Simulation summary

## Sr₄CuAuSb₂ (space group P4/mmm, #123), in the Sr₄CuAuBi₂ lattice
MACE-MPA-0 (machine-learned potential) results
bulk modulus K: 25 GPa

## MgCdHg2Se4 (space group P4mm)
PET-MAD-S 1.6 (machine-learned potential) results
bulk modulus K: 60 GPa

## Au8Zn2Mg (space group C2/m)
r2SCAN results
bulk modulus K: 130 GPa

## Ti₄WCo (space group Cmmm, #65)
MACE-MPA-0 (machine-learned potential) results
bulk modulus K: 140 GPa

## Pb₅Sn₂Se₇ (space group Immm, #71), Immm configuration, 43% heteroatomic pairs
GFN1-xTB (tight binding) results
bulk modulus K: 96 GPa

## Cs₂Ag₃I₂Br₃ (space group C2/m, #12)
SevenNet-0 (machine-learned potential) results
bulk modulus K: 8 GPa

## Y5Cu4Al (space group P4/mmm), on the lattice of Sc5Cu4Al
PET-OMat-S (machine-learned potential) results
bulk modulus K: 144 GPa

## Ti₂ZrMoTe₈ (space group P2/m, #10)
r2SCAN+rVV10 results
remark: doubtful
bulk modulus K: 31 GPa

## Zr₄Pt₄SiGe₃ (space group Pm, #6)
r2SCAN results
bulk modulus K: 184 GPa

## NaAlTe₂ (space group P3̄m1, #164)
LDA results
bulk modulus K: 41 GPa

## C₁₀F₂₂ (space group P1̄, #2)
rVV10 results
bulk modulus K: 15 GPa

## CsTlZn₂P₂ (space group P3̄m1, #164)
LDA results
bulk modulus K: 49 GPa

## Ti₃W₅ (space group Im3̄m, #229)
PBEsol results
bulk modulus K: 235 GPa

## Ti₅Nb₄Ir (space group P4/mmm, #123), in the Ti₅Mo₄Ir lattice
r2SCAN results
bulk modulus K: 202 GPa

## C₆N₄ (space group P4̄3m, #215)
rVV10 results
bulk modulus K: 316 GPa

## Ti₅Ni₃ (space group P4/mmm, #123)
SevenNet-0 (machine-learned potential) results
bulk modulus K: 146 GPa

## Cr2Pt2AgAu3 (space group Fmmm)
PBEsol results
bulk modulus K: 182 GPa

## Ag₂Zn₃In₃ (space group R32, #155), in the Ag₂Zn₃Al₃ lattice
PBEsol results
bulk modulus K: 176 GPa

## MgSnBr₆ (space group P312, #149)
HSE06 results
bulk modulus K: 28 GPa

## La₆Co₂Ni (space group P3̄1m, #162)
r2SCAN results
bulk modulus K: 21 GPa

## dhcp Pd
PBEsol results
remark: doubtful: the differences between the cells may be largely numerical noise or rounding
bulk modulus K: 206 GPa
measured: Pd (fcc, Fm-3m): bulk modulus 184 GPa

## PbTaNbO₆ (space group P1̄, #2), P1̄ configuration, 67% heteroatomic pairs
SevenNet-l3i5 (machine-learned potential) results
bulk modulus K: 89 GPa

## CaLiAs (space group P6̄m2, #187)
PET-OMAD-S (machine-learned potential) results
bulk modulus K: 44 GPa

## NiMoSb₂ (space group P6₃/mmc, #194)
PBEsol results
bulk modulus K: 143 GPa

## Au₄Ga₃Bi₃ (space group P3m1, #156)
PBEsol results
bulk modulus K: 80 GPa

## Ti₃MoPd₂ (space group P3̄m1, #164)
MACE-MPA-0 (machine-learned potential) results
bulk modulus K: 165 GPa

## Ni₃Cu₃Ga₂ (space group Pmmm, #47)
HSE06 results
bulk modulus K: 159 GPa

## Re7Fe (space group Fm-3m)
PBEsol results
bulk modulus K: 372 GPa

## Be₂Sn₂P₃Sb (space group C2, #5)
r2SCAN results
bulk modulus K: 71 GPa

## Pb₄SSe₂Te (space group P2/m, #10)
PET-OMAD-S (machine-learned potential) results
bulk modulus K: 48 GPa

## KInSe₂ (space group R3̄m, #166), in the AgInSe₂ lattice
SevenNet-l3i5 (machine-learned potential) results
bulk modulus K: 91 GPa

## Cs₂TiClBr₅ (space group I4mm, #107), in the Cs₂HfClBr₅ lattice
PET-MAD-S 1.6 (machine-learned potential) results
bulk modulus K: 9 GPa